Simulation summary

Formula  Space group  Theory  Net moment [μB/atom]
Y3GaGe  Pnma  r2SCAN meta-GGA  0.0